Computed values

## monoclinic BiLaLi2Te4 in P2/m, #10
DFT (LDA) results
computed E_gap: 1.1 eV

## tetragonal ZnKRbO2 in I4mm, #107
r2SCAN+D3(BJ) results
computed E_gap: 2.5 eV

## orthorhombic AlB2PAs2 in Imm2, #44, uniaxial [010] strain of +2%, laterally clamped
GW (G0W0@PBE) results
computed E_gap: 1.2 eV

## tetragonal AgH4WNS4 in I-4, #82
HSE06+D3(BJ) results
computed E_gap: 2.5 eV

## cubic ZnNiHfMg in F-43m, #216, keeping the MgHfPtZn lattice
revTPSS results
computed E_gap: 0.0 eV

## trigonal MoBr6 in P-31m, #162, under an applied pressure of 1.5 GPa
TASK results
computed E_gap: 0.4 eV

## trigonal HgYCsBr6 in P312, #149, under an applied pressure of 1 GPa
DFT-HSE06 results
computed E_gap: 3.2 eV

## hexagonal Ga2Zr in P6/mmm, #191, +4.5% [0001]/[11-20] shear strain
DFT-PBEsol results
computed E_gap: 0.0 eV

## tetragonal Zn2SiO4 in I-42m, #121
LAK results
computed E_gap: 3.4 eV
lab value: Zn2SiO4 (willemite, R-3): band gap = 5.4 eV

## trigonal Sn2ZrS3Se3 in P3m1, #156, under uniaxial strain of +0.75% in the [11-20] direction
HSE06+D3(BJ) results
computed E_gap: 1.2 eV

## rhombohedral Ga2InBP4 in R3m, #160, (0001) plane strained biaxially by -0.5%
evGW0@r2SCAN results
computed E_gap: 1.0 eV

## monoclinic ordered Zn0.5Cd0.5S0.25Se0.5Te0.25 in Cm, #8
DFT-PBEsol results
computed E_gap: 0.4 eV